- (111)-oriented TiN with one NH on every N site of the next growth layer, C atom (in C9H21O3Ti; bonded to 3 H and C; one of 6 alike) of the adsorbed product of the step N-H* + Ti(OiPr)4 → N-Ti(OiPr)3* + iPrOH, 1.08 nm⁻² coverage: r2SCAN ΔSCF on r2SCAN+rVV10 geometries (remark: its lab check passed, but had no case like this; an idealized termination; the product may have lower forms; the hole is probably overscreened in this small cell) core-level C 1s binding energy (from the Fermi level, calibrated to one measured line) 286.30 eV
- fluorinated (-111) face of monoclinic-phase HfO2 carrying 18.3 fluorine atoms per square nanometer, C atom (bonded to 3 H and C) of intact adsorbed EtCOOH, 0.76 nm⁻² coverage: PBEsol ΔSCF on r2SCAN+rVV10 geometries (remark: its lab check passed, but had no case like this; the surface is metastable, as it has a lower form; a bond of the surface opens) core-level C 1s binding energy (from the vacuum level of the adsorbate-free surface, calibrated to one measured line) 290.93 eV
- wurtzite ZnO(10-10) hydroxylated to 3.0 terminal and 3.0 bridging OH plus 3.0 adsorbed H2O per nm², C atom (in C4H10AlO; bonded to H, O and 2 C) of the adsorbed product of the step O-H* + AlMe2(OiPr) → O-AlMe(OiPr)* + CH4, 0.75 nm⁻² coverage: HSE06 ΔSCF on r2SCAN+rVV10 geometries (remark: its lab check passed, but had no case like this; the product may have lower forms) core-level C 1s binding energy (from the vacuum level of the adsorbate-free surface, calibrated to one measured line) 291.06 eV
- bare Ge(100), with buckled dimers (p(2×2)), C atom (bonded to 3 H and Al; one of 2 alike) of intact adsorbed AlMe3, coverage 0.78 per nm²: PBEsol ΔSCF on r2SCAN+rVV10 geometries (remark: its lab check passed, but had no case like this; at best metastable, as a reacted form is lower) core-level C 1s binding energy (from the vacuum level of the adsorbate-free surface, calibrated to one measured line) 288.29 eV
- hydroxylated alpha-phase Al2O3 (0001) with 15.3 × 10¹⁴ bridging OH groups per cm², C atom (in CH3AlClO3; bonded to 3 H and O) of the adsorbed product of the step O-AlMeCl* + O3 → O-AlCl(OOOMe)* (earlier: AlMe2Cl monomer binds at O-H and loses Me as CH4), 0.73 nm⁻² coverage: PBEsol ΔSCF on r2SCAN+rVV10 geometries (remark: its lab check passed, but had no case like this; the product may have lower forms) core-level C 1s binding energy (from the vacuum level of the adsorbate-free surface, calibrated to one measured line) 290.45 eV
- bare Ir(111), C atom (bonded to 3 H and N; C-N 1.47 Å; one of 5 alike) of intact adsorbed Al(NMe2)3, coverage 0.98 per nm²: RPBE ΔSCF on r2SCAN+rVV10 geometries (remark: its lab check passed, but had no case like this) core-level C 1s binding energy (from the Fermi level, calibrated to one measured line) 284.96 eV
- (101) surface of α-cristobalite SiO2 with a single-silanol density of 4.9 nm⁻², C atom (in C7H9MgO3; bonded to 2 H and 2 C) of the adsorbed product of the step O-Mg(EtCp)* + O3 → O-Mg(EtCpO3)* (earlier: Mg(EtCp)2 binds at O-H and loses EtCp as EtCpH), 0.61 nm⁻² coverage: HSE06 ΔSCF on r2SCAN+rVV10 geometries (remark: its lab check passed, but had no case like this; the product may have lower forms) core-level C 1s binding energy (from the vacuum level of the adsorbate-free surface, calibrated to one measured line) 289.80 eV
- 4H-SiC slab with a bare (11-20) face, C atom (in C2H3O2; bonded to 2 O and C, and to C of the surface) of reacted acetic acid (split into C2H3O2 (on C and Si) and H (on C)), 0.93 nm⁻² coverage: PBEsol ΔSCF on r2SCAN+rVV10 geometries (remark: other products may be lower) core-level C 1s binding energy (from the vacuum level of the adsorbate-free surface, calibrated to one measured line) 293.41 eV, core-level C 1s binding-energy shift (relative to the substrate's own line) 5.31 eV